Simulation summary

At the PET-OMAD-S (machine-learned potential) level, rhombohedral Ca1 Ir2 Rh6 Sr3 (R3m) shows a K0 of 132 GPa.
According to r²SCAN+SOC, the (110) face of tetragonal Ga4 Rh5 Ti1 (P4/mmm) (d_slab = 8.3 Å) has a theoretical band-gap energy of 0.00 eV.
According to r2SCAN meta-GGA, a neutral P vacancy (3-fold site) in SrP4 (P21/c) (30-atom cell, P-rich) has a formation energy of 1.47 eV.
At the PET-OMat-S (machine-learned potential) level, the (001) face of orthorhombic Mo5 Nb6 Rh1 (Immm) (d_slab = 6.8 Å) shows a surface energy γ of 2.71 J m⁻².
At the PET-OMAD-S (machine-learned potential) level, Si substituting for C in Ti2GaC (R3m) (1 in 7) shows a ΔE_sub of 3.13 eV.
At the r2SCAN meta-GGA level, La2CoRhO6 (R-3) (remark: doubtful: the run may have ended in a false, metastable or unconverged electronic or spin state) shows a N(E) within ~0.2 eV of EF of 0.520 states/eV per atom and a degree of spin polarisation around EF of -96.27 %.
At the r²SCAN+SOC level, tetragonal Bi2 In1 Ti5 (I4/mcm) (remark: doubtful: it includes the strain energy of another functional's geometry) shows an E_f of -0.21 eV/atom.
At the HSEsol level, a substitutional Ti impurity at the Y site in monoclinic Ba3 Sb3 Y1 (C2/c) (1 out of 4) shows a theoretical largest energy gap near the Fermi level of 0.556 eV, a theoretical energy gap between occupied and unoccupied states of 0.556 eV, a net spin magnetization integrated over the cell of 1 Bohr magnetons and a maximum site-projected spin moment of 1.042 Bohr magnetons.